1. MnRhCoSi (space group F-43m): PBEsol V/N 11.9 Å³ per atom